First-principles data

crystal  space group  method  result
hexagonal TiAuIn  P63/mmc, no. 194  DFT-r2SCAN  mean Bader charge (Ti) 1.20 e; mean Bader charge (Au) -1.41 e; mean Bader charge (In) 0.21 e
monoclinic KMgInAs2  C2/m, no. 12  r2SCAN+rVV10  mean Bader charge (K) 0.81 e; mean Bader charge (Mg) 1.60 e; mean Bader charge (In) 0.68 e; mean Bader charge (As) -1.54 e
monoclinic La4GeTeS2  P2/m, no. 10  r2SCAN+rVV10  mean Bader charge (La) 1.57 e; mean Bader charge (Ge) -1.88 e; mean Bader charge (Te) -1.37 e; mean Bader charge (S) -1.52 e
monoclinic Y2Sc4Au3C3  C2/c, no. 15  DFT-r2SCAN  mean Bader charge (Y) 1.80 e; mean Bader charge (Sc) 1.66 e; mean Bader charge (Au) -1.19 e; mean Bader charge (C) -2.23 e
rhombohedral PbPtF6  R-3m, no. 166  DFT-r2SCAN  mean Bader charge (Pb) 1.71 e; mean Bader charge (Pt) 2.02 e; mean Bader charge (F) -0.62 e
rhombohedral PdPtAuB  R3m, no. 160  DFT-r2SCAN  mean Bader charge (Pd) 0.05 e; mean Bader charge (Pt) -0.33 e; mean Bader charge (Au) -0.15 e; mean Bader charge (B) 0.43 e
monoclinic BaSnO3 (barium tin oxide)  P21/c, no. 14  DFT-r2SCAN  mean Bader charge (Ba) 1.57 e; mean Bader charge (Sn) 2.49 e; mean Bader charge (O) -1.35 e
PaI4Cl  I4/m  r2SCAN+rVV10  mean Bader charge (Pa) 2.24 e; mean Bader charge (I) -0.40 e; mean Bader charge (Cl) -0.65 e